Calculated properties

Q: What does DFT-r2SCAN give for amorphous HfO2 with a Nb3Al overlayer (remark: a learned potential made the glass)?
A: The separated-electrode WF is 3.84 eV and the unrelaxed Wad is 2.65 J m-2.